compound  symmetry  case  functional  remark  relaxed ΔW<sub>sep</sub> per Bi atom (bulk-to-surface E<sub>seg</sub>, negative if embrittling) [eV]  relative change in relaxed cleavage energy compared with the pristine crystal [%]  relaxed W<sub>sep</sub> (total for the two surfaces) [J/m^2]
Si (elemental silicon)  #227  cleavage along a (111) plane doped with Bi at Si sites, Bi areal density 1.95 nm⁻², i.e. 1 per 4 in-plane primitive cells, uncharged cell, interlayer spacing 2.36 Å at the cut  HSE06 on r2SCAN geometries  not checked against measurements; may depend on the slab's thickness; less certain, as the guest may lift the face's reconstruction  -2.27  -23.2  2.35